BiScSeTe<sub>2</sub> (#160) / PET-MAD-S 1.6+D3(BJ) (machine-learned potential) / lowest zone-centre optic mode frequency (negative when imaginary) 37.26 cm-1